O vacancy near the SiO2 interface on the polar faces of 4H-SiC (model 3), 0.6 Å into the amorphous SiO2 from interface 2, the C face, (000-1), of 4H-SiC against SiO2, at a site bonded to 1 C + 1 Si by HISS (remark: one site in one model; one charge is only metastable; not converged with the cell's size; the same calculation in HSE06 missed its lab check) => transition level above valence band of 4H-SiC (+2/+1) -0.32 eV, transition level above valence band of 4H-SiC (+2/0) -0.88 eV, transition level above valence band of 4H-SiC (+1/0) -1.44 eV